formula  case  theory  Sc(center)–Cl(ligand) distance [Å]  distance between the scandium and nitrogen atoms [Å]  Cl-Sc-Cl bond angle [degrees]  Cl–Sc–N angle [degrees]
gaseous ScCl2(NiPr2)⁺  doublet, cation of: dichloro(diisopropylamido)scandium  ωB97X-D3(BJ)  2.244  2.138  131  115